First-principles data

HfMn6Sn6 [P6/mmm, #191], (10-11)-oriented surface, 12.2 Å thick layer by DFT-PBEsol => surface energy 1.4 J/m^2
PdSbF6 [Fm-3m], (001) surface, 12.5 Å film by WC (remark: doubtful: this method may have relaxed the cell to another structure than the given one) => electron work function 7.6 eV
Pt3Cu8 [C2/m] by EV93 => D(E) averaged from about 0.4 eV below to about 0.4 eV above EF 0.368 states/eV per atom
SrNiH6 [R-3m, #166], (11-20)-oriented surface, 9.3 Å thick layer by DFT-HSE06 => vertical distance between the film's topmost and bottommost nuclei 9.100 angstrom, minimum nearest-neighbour distance 1.472 angstrom
ordered Zr0.25Ti0.75Se2 [P2/m, #10] by r2SCAN+D3(BJ) => formation energy -1.4 eV/atom
ordered AgSbSe0.5S2.5 [Cm, #8] by DFT-r2SCAN => D(E) averaged from about 0.4 eV below to about 0.4 eV above EF 0.396 states/eV per atom, mixing energy relative to AgSbSe3 and AgSbS3 in the C2/m structure 5.778 meV atom⁻¹
tetragonal strontium titanate, Pb on the Sr site, 1/8 substitution by DFT-r2SCAN => substitutional energy 4.7 eV
Hf2TiGe2 [P4/mbm, #127], (1 0 1)-oriented surface, 9.8 Å thick layer by DFT-PBEsol => D(E) averaged from about 0.2 eV below to about 0.2 eV above EF 0.984 states/eV per atom